Computed values

With RPBE on rescaled r²SCAN geometries, we obtain for a single C atom inserted into amorphous W$_{2}$N (in one cell, at the highest saddle of the easiest endless path, with nearby atoms W 2.04, W 2.05, W 2.09, W 2.13, W 2.50 Å away, without zero-point energy) (remark: not checked against measurements; for H in metallic glasses such barriers are mostly above the measured ones; a learned potential made the glass) an activation energy of permeation (per atom, from diamond) of 1.87 eV and an activation energy of diffusion of 3.21 eV. With RPBE on rescaled r²SCAN geometries, we obtain for a single F atom inserted into amorphous Ti$_{35}$Al$_{15}$N$_{50}$ (not ZPE-corrected, mean across cells) (remark: not checked against measurements; the glass itself settled at a saddle, which makes this unsure; for H in metallic glasses such barriers are mostly above the measured ones; a learned potential made the glass) an activation energy of permeation (per atom, from F2 gas) of -1.70 eV. With RPBE on rescaled r²SCAN geometries, we obtain for a single B atom inserted into amorphous Ta$_{2}$N (not ZPE-corrected, mean across cells) (remark: not checked against measurements; an unconverged hop may be higher; for H in metallic glasses such barriers are mostly above the measured ones; a learned potential made the glass) an activation energy of permeation (per atom, from α-rhombohedral B) of 1.58 eV and an activation energy of diffusion of 2.95 eV. Calculations on a single O atom inserted into amorphous Ti$_{35}$Si$_{22}$N$_{43}$ (not ZPE-corrected, mean across cells) with r2SCAN (remark: not checked against measurements; for H in metallic glasses such barriers are mostly above the measured ones; a learned potential made the glass) yield an activation energy of permeation (per atom, from triplet O2 gas) of -2.12 eV. Calculations on a single C atom inserted into amorphous Ru$_{50}$Ta$_{50}$ (in one cell, at the highest saddle of the easiest endless path, with nearby atoms Ru 2.01, Ta 2.09, Ta 2.10, Ta 2.12, Ru 2.31 Å away, without zero-point energy) with RPBE on rescaled r²SCAN geometries (remark: not checked against measurements; for H in metallic glasses such barriers are mostly above the measured ones; a learned potential made the glass) yield an activation energy of permeation (per atom, from diamond) of 0.95 eV and an activation energy of diffusion of 1.88 eV. With RPBE on rescaled r²SCAN geometries, we obtain for a single F atom inserted into amorphous Mo$_{2}$C (not ZPE-corrected, mean across cells) (remark: not checked against measurements; an unconverged hop may be higher; for H in metallic glasses such barriers are mostly above the measured ones; a learned potential made the glass) an activation energy of permeation (per atom, from F2 gas) of 0.85 eV. With r2SCAN, we obtain for a single O atom inserted into amorphous W$_{2}$C (saddle point that sets the percolation threshold energy in one cell, nearby W at 1.91, 1.93 and 1.96 Å, not ZPE-corrected) (remark: not checked against measurements; for H in metallic glasses such barriers are mostly above the measured ones; a learned potential made the glass) an activation energy of permeation (per atom, from triplet O2 gas) of 0.61 eV and an activation energy of diffusion of 3.05 eV. Calculations on a single O atom inserted into amorphous Ti$_{37}$Al$_{27}$C$_{36}$ (in one cell, at the highest saddle of the easiest endless path, with nearby atoms Al 1.80, Al 1.87, Ti 1.96, Ti 2.46 Å away, without zero-point energy) with RPBE on rescaled r²SCAN geometries (remark: not checked against measurements; for H in metallic glasses such barriers are mostly above the measured ones; a learned potential made the glass) yield an activation energy of permeation (per atom, from triplet O2 gas) of -2.68 eV. With r2SCAN, we obtain for a single H atom inserted into amorphous TiN (not ZPE-corrected, mean across cells) (remark: not checked against measurements; for H in metallic glasses such barriers are mostly above the measured ones; a learned potential made the glass) an activation energy of permeation (per atom, from H2 gas) of 1.30 eV and an activation energy of diffusion of 2.01 eV. With r2SCAN, we obtain for a single O atom inserted into amorphous Ta$_{2}$N (saddle point that sets the percolation threshold energy in one cell, nearby Ta at 1.92, 1.97 and 2.03 Å, not ZPE-corrected) (remark: not checked against measurements; for H in metallic glasses such barriers are mostly above the measured ones; a learned potential made the glass) an activation energy of permeation (per atom, from triplet O2 gas) of -1.98 eV. Calculations on a single O atom inserted into amorphous TiSi (in one cell, at the highest saddle of the easiest endless path, with nearby atoms Si 1.69, Ti 2.00, Ti 2.06 Å away, without zero-point energy) with r2SCAN (remark: not checked against measurements; for H in metallic glasses such barriers are mostly above the measured ones; a learned potential made the glass) yield an activation energy of permeation (per atom, from triplet O2 gas) of -2.14 eV. With r2SCAN, we obtain for a single H atom inserted into amorphous Mo$_{2}$C (saddle point that sets the percolation threshold energy in one cell, nearby Mo at 1.75, 1.80 and 1.81 Å, not ZPE-corrected) (remark: not checked against measurements; for H in metallic glasses such barriers are mostly above the measured ones; a learned potential made the glass) an activation energy of permeation (per atom, from H2 gas) of 0.71 eV and an activation energy of diffusion of 0.85 eV.